{"compound": "Mo(C6H6)(CO)3 adsorbed on the Mo(110) surface precovered with 9.1 × 10^14 O atoms/cm²", "system": "1.75 nm² cell", "method": "rev-vdW-DF2", "q_Bader(ads) [e]": -2.29, "change in surface work function after adsorption [eV]": -1.00, "ω_max of the adsorbate (harmonic) [1/cm]": 3120}